According to r²SCAN, Ca2Pd2In (Cmmm) has a nearest neighbours (Pd–In) of 2.69 Å and a nearest neighbours (Ca–Pd) of 2.96 Å.
At the r2SCAN+rVV10 level, La3AgGeTe7 (P63) shows an electron effective mass of 0.40 m_e.